DFT results

β-Ga2O3 (space group C2/m), Be–vacancy complex (BeGa–VGa); HSE06 hybrid DFT (remark: Be_Ga–v_Ga(0) can rearrange into a lower defect; Be_Ga–v_Ga can rearrange into a lower defect; v_Ga(+1) can rearrange into a lower defect; the host may rearrange around v_Ga(+1); v_Ga can rearrange into a lower defect); binding energy for Be_Ga′ + V_Ga^{•} ⇌ (Be_Ga-V_Ga)^{×} (isolated defects minus complex) 0.22 eV